Calculated properties

an O vacancy with added F near the interface of amorphous Al2O3 on β-Ga2O3(-201) (in the amorphous Al2O3, 1.1 Å away from interface 1) was studied in DFT (r2SCAN) (remark: one site in one model; shallow levels aren't counted), where its stable charge across the gap of β-Ga2O3 equals 1 e.